Simulation summary

formula	system	method	remark	Bader charge of the attacked S [e]	Bader charge of the leaving S [e]	Bader charge of the molecule's F [e]	Bader charge of the transferred H [e]
amorphous GeS2	reaction S-S + HF → S-F + H-S of one molecule with one S-S bond, at one 2.05 Å bond picked for a low transition state and as typical, with the attacked S bonded to 1 S and 1 Ge, and the leaving S to 1 S and 1 Ge at an angle of 100° to the bond, in the product	r2SCAN+rVV10	a learned potential made the glass	0.20	-0.27	-0.65	-0.01